DFT results

ZnSiO₃ (zinc metasilicate) in #160, N(O) (site 1 of 3), 8.33% N by HSE06 hybrid DFT => lattice constant a 3.131 Å, lattice constant c 16.68 Å, mean distance from the doped site to its 3 nearest neighbours 1.818 Å, change in volume per atom 0.433 %
BeCu₂SiS₄ in #121, I(S), 1 in 20 by DFT-LDA => calculated gap between filled and empty levels 0.189 eV